Calculated properties

At the LDA level, the (10-10) facet of YScN2 (R-3m) (6.7 Å thick film) (remark: doubtful: it includes the strain energy of another functional's geometry) shows a surface energy of 3.00 J/m2.

According to LDA, the (11-20) surface of ZnAlPS (R3m) (17.2 Å film) (remark: doubtful: it includes the strain energy of another functional's geometry) has a surface energy of 0.85 J/m2.

According to HISS+SOC, the (100) facet of LuBiO3 (Pnma) (6.1 Å thick film) (remark: doubtful: it includes the strain energy of another functional's geometry) has a surface energy of 0.85 J/m2.

According to PBEsol, the (010) surface of CsAsH2 (Cm) (8.9 Å film) has a surface energy of 0.16 J/m2.

At the HSE06 level, the (11-20) facet of Ba2AuP (R-3m) (13.9 Å thick film) shows a surface energy of 0.56 J/m2.

According to rMS-RPBEl, the (11-20) facet of RaAs2O6 (P-31m) (9.9 Å thick film) (remark: doubtful: it includes the strain energy of another functional's geometry) has a surface energy of 0.39 J/m2.

According to r2SCAN, the (11-20) surface of Y2PtTe (R-3m) (8.2 Å film) has a surface energy of 0.96 J/m2.

According to LDA, the (11-20) facet of CaAl2Si2-type BaMg2As2 (13.4 Å thick film) (remark: doubtful: it includes the strain energy of another functional's geometry) has a surface energy of 0.88 J/m2.

At the PET-MAD-S 1.6 (machine-learned potential) level, the (001) facet of TiAu2Zn2 (Cmcm) (8.6 Å thick film) shows a surface energy of 1.41 J/m2.

At the vdW-DF-cx level, the (010) facet of Bi2InO4F (C2/m) (8.5 Å thick film) (remark: doubtful: it includes the strain energy of another functional's geometry) shows a surface energy of 1.40 J/m2.

At the r2SCAN level, the (010) facet of Sc6Ir5Pt (Cmmm) (19.9 Å thick film) shows a surface energy of 2.09 J/m2.

According to HSE06, the (11-20) facet of Al3B2As5 (R3m) (5.6 Å thick film) has a surface energy of 0.59 J/m2.

At the vdW-DF-C09 level, the (010) facet of Mg2Nb2O7 (C2/m) (13.1 Å thick film) (remark: doubtful: it includes the strain energy of another functional's geometry) shows a surface energy of 0.95 J/m2.

According to r2SCAN, the (010) facet of Ti5WGe2Si2 (Cmmm) (4.4 Å thick film) has a surface energy of 1.25 J/m2.

At the PBEsol level, the (11-20) facet of MgZr3Rh4 (R-3m) (4.6 Å thick film) shows a surface energy of 1.63 J/m2.

According to vdW-DF, the (100) facet of orthorhombic perovskite NaOsO3 (10.7 Å thick film) (remark: doubtful: it includes the strain energy of another functional's geometry) has a surface energy of 1.09 J/m2.